Formula  Space group  Functional  Theoretical smallest direct gap [eV]
Pb2ZrSnO6  P4/mmm  DFT-r2SCAN  2.845